Computed values

rev-vdW-DF2 run on monoclinic Cs2I5In2K in C2/m, #12 (remark: doubtful: it includes the strain energy of another functional's geometry) finished: energy of mixing from Cs3In2I5 and K3In2I5 in the C2/m structure = 2.012 meV/atom